r2SCAN run on CsIr2Si2 (I4/mmm), (001) surface plane finished: surface energy = 0.35 J/m2
r²SCAN+D4 run on SiAs4Te7 (P-3m1) finished: shear modulus = 25 GPa, Young's modulus = 61 GPa
r2SCAN run on WRe2Fe2CoP3 (Pnma), (101) surface plane finished: work function = 4.68 eV
r2SCAN run on RuCu2Al2 (I4/mmm), (110) surface plane, slab: large finished: adsorption energy of F by r2SCAN = -0.92 eV
learned potential, on a structure that it relaxed and DFT didn't run on NiTa2O6 (P42/mnm), (110) surface, slab: large finished: adsorption energy of OH by a learned potential, on a structure that it relaxed and DFT didn't = 0.41 eV, adsorption energy of NH3 by a learned potential, on a structure that it relaxed and DFT didn't = -1.89 eV, adsorption energy of OH less that of NH3 by a learned potential, on a structure that it relaxed and DFT didn't = 2.31 eV
r²SCAN+U+rVV10 run on TiNbV2O9Cl (P4/n) finished: magnetic moment = 0.00 μB/atom
r²SCAN+U run on Mg7FeO8 (Fm-3m) finished: formation energy = -2.84 eV/atom
HSE06 run on Na2Li4LaSb2As (R3m) finished: calculated least direct gap = 1.53 eV, calculated band gap with spin-orbit coupling = 0.62 eV
r2SCAN run on Na3Al(HPO4)(PO4)(OH) (C2/m) finished: shear modulus = 35 GPa, Young's modulus = 90 GPa
r2SCAN run on Zn3Re4Si5O6N10 (R3m), no spin finished: bulk modulus = 269 GPa
HSE06 run on Al4B6O15 (P2_1) finished: calculated least direct gap = 6.91 eV
r²SCAN+rVV10 run on NaCu9 (P-3) finished: volume = 14.7 Å³/atom
r2SCAN run on Mn4Ni9Hg6 (P4/m) finished: bulk modulus = 126 GPa
r²SCAN+rVV10 run on NaBa3PS3Br4 (P6_3) finished: formation energy = -1.87 eV/atom
r2SCAN run on Nb11VB12 (Pm), interstitial O (remark: sensitive to the k-mesh) finished: binding energy of one added O atom = 0.73 eV
r2SCAN run on YRh3 (P6_3/mmc), (10-13) surface plane finished: surface energy = 2.08 J/m2
r2SCAN run on ZnTiTeO6 (P312) finished: magnetic moment = 0.00 μB/atom
r2SCAN run on spinel AlV2O4 (Fd-3m) finished: bulk modulus = 216 GPa
r2SCAN run on Tl2Si2O7 (C2/m) finished: volume = 12.8 Å³/atom
HSEsol run on ZnBeSe2 (Pmn2_1) finished: volume = 19.4 Å³/atom
r2SCAN run on CuMg4Zn12Be2AlTe20 (I-4) finished: magnetic moment = 0.00 μB/atom
r2SCAN run on ordered Ni2Ge0.5Si0.5 (Pnma), (001) surface plane, non-spin-polarized finished: work function = 4.77 eV
r2SCAN run on Mo3NiPt2 (Cmmm) finished: density = 14.09 g/cm³, energy above competing phases = 67 meV/atom, cohesive energy = 5.64 eV/atom, states at Fermi level = 0.76 per eV per atom
r²SCAN+rVV10 run on tetragonal calcium titanate perovskite finished: magnetic moment = 0.00 μB/atom